Computed values

According to LDA (VWN), PtPd3 (space group Cmmm) has an electronic density of states near the Fermi level (within about 0.2 eV) of 2.059 states/eV per atom and a mean Fermi speed of 2.660 10⁵ m/s. According to BLYP, orthorhombic MoNi3 intermetallic (space group Pmmm) has an electronic density of states near the Fermi level (within about 0.2 eV) of 1.024 states/eV per atom and a mean Fermi speed of 2.986 10⁵ m/s. According to vdW-DF-C09, 1T-NbSe2 (space group P-3m1) (+1.8% shear strain between [11-20] and [0001]) has an electronic density of states near the Fermi level (within about 0.2 eV) of 0.578 states/eV per atom, a mean Fermi speed of 4.826 10⁵ m/s, a strain energy per atom of 0.452 meV atom⁻¹ and a σ_shear of 0.411 GPa. According to PBEsol, Sn4Si3C (space group P3m1) (+2.25% biaxial strain in the (0001) plane, other dimensions held) has an electronic density of states near the Fermi level (within about 0.2 eV) of 0.145 states/eV per atom, a strain energy per atom of 11.76 meV atom⁻¹ and an avg. in-plane stress (+ = tension) of 3.306 GPa.